Computed values

According to PBE, a (001)-oriented surface of ordered NiGe₀.₅Si₀.₅ (space group P2₁/m, No. 11) (film thickness 5.8 Å) has an average distance from each atom to its closest neighbor of 2.303 angstrom, a distance between the top and bottom atomic planes of the slab of 4.565 angstrom and a shortest nearest-neighbor distance of 2.267 angstrom.
According to PBEsol, the (11-20) surface of CdSnSb2 (space group R3m) (9.3 Å film) has an average distance from each atom to its closest neighbor of 2.775 angstrom, a distance between the top and bottom atomic planes of the slab of 8.027 angstrom and a shortest nearest-neighbor distance of 2.729 angstrom.